Compound  Case  Theory  Remark  Result
7 atomic layers of Ti-terminated rocksalt TiN(111) between CsCl-type RuAl(110) leads  listed from the bottom up, matched at 6:10:6 surface cells, strained by up to 1.6%, each crystal's close-packed rows turned from the last one's by 19° then 19°  r²SCAN  an idealized interface  net charge per unit area of the bottom RuAl from Bader analysis -6.3 e/nm²; σ_Bader(TiN) 12.5 e/nm²; areal net Bader charge of the upper RuAl -6.3 e/nm²
CsCl-type RuAl(110) / C54 TiSi2(001) junction  listed from the bottom up, matched at 8:5 surface cells, strained by up to 1.1%, each crystal's close-packed rows turned from the last one's by 24°, with a the shortest axis and c the longest  r²SCAN  an idealized interface  net charge per unit area of the bottom RuAl from Bader analysis -3.1 e/nm²; areal net Bader charge of the upper TiSi₂ 3.1 e/nm²
CsCl-type RuAl(110) / about 10 Å of melt-quenched Ta3SiN2 / CsCl-type RuAl(110) junction  the lowest in energy of 3 small samples, listed from the bottom up, close-packed rows parallel  r²SCAN  a learned potential made the glass  net charge per unit area of the bottom RuAl from Bader analysis -2.5 e/nm²; σ_Bader(Ta₃SiN₂) 4.9 e/nm²; areal net Bader charge of the upper RuAl -2.4 e/nm²